Mn2La in Fd-3m, No. 227 by SOGGA (remark: not the ground state; doubtful: it includes the strain energy of another functional's geometry) → heat of formation 0.3 eV atom⁻¹
TiNbPt2Si2 in Pmc21, 1 + 1 superlattice by DFT-r2SCAN → heat of formation -1.0 eV atom⁻¹